DFT results

Li2AgAu (Fm-3m); r2SCAN; heat of formation: -0.38 eV atom⁻¹
Zn2Cd3MgTe6 (P3m1); SevenNet-l3i5+D3(BJ) (machine-learned potential); V/N: 32.3 Å^3/atom
CdMnBi2 (P4/nmm); PBEsol (remark: not the ground state); V/N: 23.9 Å^3/atom
AlGa2N3 (P-3m1), at 8 GPa; r2SCAN+rVV10 (remark: doubtful); directional harmonic mean hole mass ⟨1/m_h*⟩⁻¹: 0.725 m_0